Simulation summary

compound & symmetry & case & method & remark & A_iso(²⁹Si) [MHz] & anisotropic part b of the silicon-29 hyperfine interaction (where A∥ = a + 2b) [MHz] \\
\hline
4H-SiC & P63mc & Ti on Si's site next to interstitial F, 4H polytype, charge 0, spin 1/2, on the quasi-cubic site of Si, about Cs symmetry, nucleus: Si with 4 C at 1.81 to 1.96 Å and 1 Ti at 2.58 Å, 2.58 Å from the atom with the most spin & DD-PBE0 on HSE06 geometries & this charge is never the stable one; rough, as it's sensitive to the k-mesh; the isotropic part lacks core polarization & -4.78 & -0.94 \\
Si (elemental silicon) & - & Be_Si center, charge -1, spin 1/2, about Cs symmetry, nucleus: Si with 4 Si at 2.36 to 2.37 Å, 3.91 Å from the atom with the most spin & HSE & probably depends on the cell's size; the isotropic part lacks core polarization & -6.48 & -3.99 \\
beta-Si3N4 & P63/m & Re on Si's site, charge +2, spin 1/2, about Cs symmetry, nucleus: Si with 4 N at 1.70 to 1.80 Å, 3.09 Å from the atom with the most spin, mean of 2 alike & r²SCAN on HSE06 geometries & the isotropic part lacks core polarization & -26.9 & -1.86 \\
α-quartz SiO2 & P3221 & Zr on Si's site next to interstitial Cu, charge 0, spin 1/2, about C1 symmetry, nucleus: Si with 4 O at 1.59 to 1.62 Å, 4.74 Å from the atom with the most spin & DD-PBE0 on HSE06 geometries & this charge is never the stable one; the isotropic part lacks core polarization & -7.06 & -0.42 \\